Calculated properties

DFT (r2SCAN) run on Ba2Pd12Si7 (space group P-6) finished: mean Bader atomic volume of barium = 22.3 Å3, mean Bader atomic volume of palladium = 17.7 Å3, mean Bader atomic volume of silicon = 13.3 Å3
DFT (r2SCAN) run on Li3Zn2 (space group R-3m, #166) finished: mean Bader atomic volume of lithium = 3.9 Å3, mean Bader atomic volume of zinc = 31.6 Å3
DFT (r2SCAN) run on CaTi4Rh5 (space group P4/mmm) finished: mean Bader atomic volume of calcium = 13.5 Å3, mean Bader atomic volume of titanium = 9.4 Å3, mean Bader atomic volume of rhodium = 21.5 Å3
r²SCAN+rVV10 run on Tl3BeCl5 (space group I4/mcm, #140) finished: mean Bader atomic volume of thallium = 29.3 Å3, mean Bader atomic volume of beryllium = 1.8 Å3, mean Bader atomic volume of chlorine = 29.0 Å3
DFT (r2SCAN) run on CsMgZn3P3 (space group Pmm2, #25) finished: mean Bader atomic volume of cesium = 36.4 Å3, mean Bader atomic volume of magnesium = 5.9 Å3, mean Bader atomic volume of zinc = 14.8 Å3, mean Bader atomic volume of phosphorus = 30.6 Å3
r²SCAN+rVV10 run on MnTeS2 (space group P2/m, #10) finished: mean Bader atomic volume of manganese = 8.8 Å3, mean Bader atomic volume of tellurium = 37.2 Å3, mean Bader atomic volume of sulfur = 23.7 Å3
r²SCAN+U+rVV10 run on CsTlCoCl4 (space group P21/m, #11) finished: mean Bader atomic volume of cesium = 37.7 Å3, mean Bader atomic volume of thallium = 30.1 Å3, mean Bader atomic volume of cobalt = 12.3 Å3, mean Bader atomic volume of chlorine = 32.0 Å3
DFT (r2SCAN) run on Ru2Zn3 (space group P4132, #213) finished: mean Bader atomic volume of ruthenium = 16.1 Å3, mean Bader atomic volume of zinc = 12.9 Å3
r²SCAN+rVV10 run on NiC2N2H4S4 (space group P21/c, #14) finished: mean Bader atomic volume of nickel = 13.8 Å3, mean Bader atomic volume of carbon = 8.7 Å3, mean Bader atomic volume of nitrogen = 16.1 Å3, mean Bader atomic volume of hydrogen = 3.2 Å3, mean Bader atomic volume of sulfur = 26.9 Å3
r²SCAN+rVV10 run on CrPS4 (space group P-1, #2) finished: mean Bader atomic volume of chromium = 10.3 Å3, mean Bader atomic volume of phosphorus = 9.9 Å3, mean Bader atomic volume of sulfur = 27.5 Å3
DFT (r2SCAN) run on Ag4Cl3F (space group Pmmn, #59) finished: mean Bader atomic volume of silver = 20.4 Å3, mean Bader atomic volume of chlorine = 24.4 Å3, mean Bader atomic volume of fluorine = 13.9 Å3
DFT (r2SCAN) run on SrCuF6 (space group R-3m, #166) finished: mean Bader atomic volume of strontium = 15.9 Å3, mean Bader atomic volume of copper = 6.3 Å3, mean Bader atomic volume of fluorine = 12.6 Å3
r²SCAN+rVV10 run on Sr4SbI5 (space group C2/m, #12) finished: mean Bader atomic volume of strontium = 21.0 Å3, mean Bader atomic volume of antimony = 56.2 Å3, mean Bader atomic volume of iodine = 57.1 Å3
DFT (r2SCAN) run on Ni2PdSb6 (space group P-31m, #162) finished: mean Bader atomic volume of nickel = 13.9 Å3, mean Bader atomic volume of palladium = 20.9 Å3, mean Bader atomic volume of antimony = 25.1 Å3
DFT (r2SCAN) run on ZnPtTaO6 (space group P42nm, #102) finished: mean Bader atomic volume of zinc = 8.6 Å3, mean Bader atomic volume of platinum = 11.7 Å3, mean Bader atomic volume of tantalum = 9.1 Å3, mean Bader atomic volume of oxygen = 11.9 Å3
r²SCAN+rVV10 run on PrBr3 (space group P63/m) finished: mean Bader atomic volume of praseodymium = 19.4 Å3, mean Bader atomic volume of bromine = 32.7 Å3
r²SCAN+rVV10 run on BaPbSn2Se4 (space group P2/m, #10) finished: mean Bader atomic volume of barium = 26.6 Å3, mean Bader atomic volume of lead = 27.3 Å3, mean Bader atomic volume of tin = 24.5 Å3, mean Bader atomic volume of selenium = 33.8 Å3
r²SCAN+rVV10 run on RbAg2Sc3Te6 (space group C2/m, #12) finished: mean Bader atomic volume of rubidium = 33.5 Å3, mean Bader atomic volume of silver = 21.8 Å3, mean Bader atomic volume of scandium = 11.7 Å3, mean Bader atomic volume of tellurium = 42.9 Å3
DFT (r2SCAN) run on La8Rh5Ag (space group I-4, #82) finished: mean Bader atomic volume of lanthanum = 24.0 Å3, mean Bader atomic volume of rhodium = 30.2 Å3, mean Bader atomic volume of silver = 30.7 Å3
r²SCAN+rVV10 run on La12Co5Ru (space group C2/m, #12) finished: mean Bader atomic volume of lanthanum = 32.0 Å3, mean Bader atomic volume of cobalt = 24.8 Å3, mean Bader atomic volume of ruthenium = 30.7 Å3
r²SCAN+U run on V2O3 (space group Iba2, #45) finished: mean Bader atomic volume of vanadium = 8.2 Å3, mean Bader atomic volume of oxygen = 11.9 Å3
r²SCAN+rVV10 run on Dy4Sb3 (space group I-43d, #220) finished: mean Bader atomic volume of dysprosium = 19.1 Å3, mean Bader atomic volume of antimony = 37.7 Å3
DFT (r2SCAN) run on Hf2VGe2 (space group P4/mbm, #127) finished: mean Bader atomic volume of hafnium = 15.2 Å3, mean Bader atomic volume of vanadium = 14.4 Å3, mean Bader atomic volume of germanium = 20.9 Å3
DFT (r2SCAN) run on TlCrO4Br (space group C2/m) finished: mean Bader atomic volume of thallium = 17.0 Å3, mean Bader atomic volume of chromium = 7.4 Å3, mean Bader atomic volume of bromine = 34.2 Å3, mean Bader atomic volume of oxygen = 17.5 Å3
r²SCAN+U run on Na3TiCl6 (space group P21/c, #14) finished: mean Bader atomic volume of sodium = 9.6 Å3, mean Bader atomic volume of titanium = 9.5 Å3, mean Bader atomic volume of chlorine = 31.9 Å3
DFT (r2SCAN) run on Pd3Cu2Ag (space group P4/mmm) finished: mean Bader atomic volume of palladium = 15.9 Å3, mean Bader atomic volume of copper = 10.9 Å3, mean Bader atomic volume of silver = 15.6 Å3
DFT (r2SCAN) run on Sc2GaGe2 (space group Immm, #71) finished: mean Bader atomic volume of scandium = 12.0 Å3, mean Bader atomic volume of gallium = 20.1 Å3, mean Bader atomic volume of germanium = 24.4 Å3
DFT (r2SCAN) run on Mg8RhPd2 (space group C2/m, #12) finished: mean Bader atomic volume of magnesium = 7.3 Å3, mean Bader atomic volume of rhodium = 53.1 Å3, mean Bader atomic volume of palladium = 44.9 Å3
DFT (r2SCAN) run on face-centered cubic Gd finished: mean Bader atomic volume of gadolinium = 34.8 Å3
r²SCAN+rVV10 run on CsLaIn2Br6 (space group R3, #146) finished: mean Bader atomic volume of cesium = 40.6 Å3, mean Bader atomic volume of lanthanum = 22.6 Å3, mean Bader atomic volume of indium = 34.1 Å3, mean Bader atomic volume of bromine = 42.2 Å3
DFT (r2SCAN) run on Rh3Zn2In2 (space group C2/m) finished: mean Bader atomic volume of rhodium = 18.2 Å3, mean Bader atomic volume of zinc = 13.0 Å3, mean Bader atomic volume of indium = 15.6 Å3
DFT (r2SCAN) run on Cs2Li3GaS4 (space group Ibam, #72) finished: mean Bader atomic volume of cesium = 36.2 Å3, mean Bader atomic volume of lithium = 3.6 Å3, mean Bader atomic volume of gallium = 12.4 Å3, mean Bader atomic volume of sulfur = 35.6 Å3